Computed values

| Crystal | System | Method | Remark | Result |
|---|---|---|---|---|
| one Sn atom filling a monovacancy 4.0 Å beneath the Rh(110) surface | - | r2SCAN+rVV10 on rescaled rev-vdW-DF2 geometries | the same calculation in rev-vdW-DF2 missed its lab check on pure metals | Sn-for-Rh substitution energy vs. α-Sn(s) and Rh(s) -0.77 eV |
| CH3CC(O)CCHCHC(ads) → CH2CC(O)CCHCHC(ads) + H(ads) on the Ir(111) surface | - | rev-vdW-DF2 | - | transition-state C–H bond length for the bond being broken 1.52 Å; absolute value of the transition-state imaginary frequency, frozen slab 736 cm-1; transition-state net Bader charge of the adsorbate -0.67 e; ZPE difference between transition state and initial state -0.11 eV |
| interstitial O atom in the vicinity of the a-SiO2/a-InGaZnO4 interface | 1.6 Å into the amorphous SiO2 from interface 2, bonded to 2 O at charge +2, bonded to 2 Si at charge -2 | HISS | one site in one model; the defect moves or rebonds away from this site; not converged with the cell's size; the same calculation in HSE06 missed its lab check | spacing of the (q/q−1) and (q+1/q) charge transition levels, U_eff = ε(q/q−1) − ε(q+1/q), at q = -1 -0.84 eV |
| bare Cu(111) | Mo atom (in Cl4Mo; bonded to 4 Cl, and to 3 Cu of the surface) of the adsorbed product of the step MoCl5 → MoCl4* + Cl*, coverage 1.14 per nm² | RPBE ΔSCF on r2SCAN+rVV10 geometries | its lab check passed, but had no case like this; its calibration, in a metal, may not carry over; the product may have lower forms; about the mean of a spin-split line; less sure for a transition metal in a compound | Mo 3d5/2 binding energy (referenced to the Fermi level, calibrated to one measured line) 228.02 eV |